According to DFT-PBEsol, monoclinic RuCoPdNiSi8 (Cm) has a mean distance from Co to its 8 nearest neighbours of 2.325 Å and a mean distance from Pd to its 8 nearest neighbours of 2.459 Å.

According to DFT-PBEsol, orthorhombic Fe3Co2Ir2In (Pmmm) has a mean distance from Co to its 8 nearest neighbours of 2.573 Å.